First-principles data

Formula & Space group & Functional & Reflectivity for light of wavelength 450 nm [%] & Reflectivity for light of wavelength 550 nm [%] & Reflectivity for light of wavelength 633 nm [%] & Reflectivity for light of wavelength 650 nm [%] \\
\hline
In9Mg2Sr3 & Immm & r2SCAN & 68 & 65 & 61 & 61 \\